DFT results

| Formula | Case | Theory | Remark | ¹⁷O quadrupolar coupling constant C_Q [MHz] |
|---|---|---|---|---|
| low-density a-InGaZnO4 model with ρ = 5.24 g·cm⁻³ | O atom (bonded to 1 In, 1 Ga and 1 Zn at 1.80 to 2.17 Å) (the higher in coupling of 2 such), pristine, quenched model 6 | r2SCAN with semicore states | such values missed their lab check; a learned potential made the glass | 5.41 |